Computed values

Q: What does HISS give for H_i near the HfO2/SiO2/Si0.5Ge0.5(001) interface (Si0.5Ge0.5 strained to Si) (6.7 Å into the Si0.5Ge0.5 from interface 1, the upper (001) face of Si0.5Ge0.5 against SiO2, bonded to 1 Ge + 1 Si at charge +1, bonded to 1 Si at charge -1) (remark: one site in one model; a metastable level in HSE06; includes a wider rearrangement of the stack; its depth differs with its charge; the same calculation in HSE06 missed its lab check)?
A: The (+1/0) charge transition level above the VBM of Si0.5Ge0.5 is 0.76 eV.

Q: What does r2SCAN meta-GGA give for interstitial H near the interface of SiO2 on Si0.5Ge0.5(001) strained to Si (5.6 Å into the amorphous SiO2 from interface 1, bonded to 1 O at charge +1, bonded to 1 Si at charge -1) (remark: one site in one model; one charge is only metastable; its depth differs with its charge; the same calculation in HSE06 missed its lab check)?
A: The (0/-1) charge transition level above the VBM of Si0.5Ge0.5 is -0.46 eV.

Q: What does TASK give for interstitial H near the interface of pseudomorphic Si0.5Ge0.5 on Si(001) (7.4 Å into the Si0.5Ge0.5 from interface 1, bonded to 1 Ge + 1 Si at charge +1, bonded to 1 Si at charge -1) (remark: one site in one model; the same calculation in HSE06 missed its lab check)?
A: The (+1/-1) charge transition level above the VBM of Si0.5Ge0.5 is 0.12 eV.